Formula	Symmetry	Functional	ΔH_f [eV atom⁻¹]
MgNi₂H₃	#139	r2SCAN meta-GGA	-0.19
Th₂IrTe	#194	r2SCAN+rVV10	-1.26
NiFe₂SiO₆	#67	r2SCAN+U	-1.89
BiSb₂Se₅	#58	r2SCAN+rVV10	-0.29
NiGaSbS₄	#61	r2SCAN+rVV10	-0.52
Ca3O2Br2	C2/m	r2SCAN meta-GGA	-2.77
Li5Fe3Zr2Ti2O15	C2/c	r2SCAN meta-GGA	-2.62
SrInRuO5	P212121	r2SCAN meta-GGA	-1.90
ScAlSe3	C2/m	r2SCAN+rVV10	-1.46
Ti5Co2AuC5	Pmma	GGA-PBEsol	-0.63
CuGaO	#12	r2SCAN meta-GGA	-1.15
GeRu₂O₆	#13	r2SCAN meta-GGA	-1.39
Sc₂WNiOs₄B₂	#127	GGA-PBEsol	-0.48
BiS2	C2/m	r2SCAN+rVV10	-0.37
SrSnO	#12	r2SCAN meta-GGA	-1.90
Ti₃NbGe₂	#25	r2SCAN meta-GGA	-0.66
Fe2VGa	Fm-3m	r2SCAN meta-GGA	-0.16
PtAgC	C2/m	r2SCAN meta-GGA	0.03
BaNiInO₄	#148	r2SCAN+U	-1.93
NaMg₄	#87	r2SCAN meta-GGA	0.09
InTi₄N₅	#87	r2SCAN meta-GGA	-1.36
Hf₂Mn₃Al	#194	GGA-PBEsol	-0.32
orthorhombic lanthanum indium oxide	#62	HSE06 hybrid DFT	-2.60
In₃Sn₂As₃	#160	r2SCAN+rVV10	-0.23
Fe₂GaCrO₆	#8	r2SCAN+U	-1.96
La₂WO₅(O₂)	#1	r2SCAN+rVV10	-2.93
vaterite lutetium orthoborate	#15	r2SCAN meta-GGA	-3.32
Al2Ge3N4	R-3m	r2SCAN meta-GGA	-0.49
Ti₆Ge	#187	r2SCAN meta-GGA	-0.25
In₂AsN	#4	r2SCAN+rVV10	-0.19
IrPtSnSiSb	P21/c	r2SCAN+rVV10	-0.54
CmSI	#59	r2SCAN+rVV10	-1.93